Calculated properties

Formula & Symmetry & Case & Theory & Theoretical band gap [eV] \\
\hline
cubic AlMoPtW & F-43m & lattice parameters set to WMoNiAl values & LDA & 0.00 \\
Ca4AsP11 & P1 & +2% biaxial strain in the (100) plane & QSGW & 2.07 \\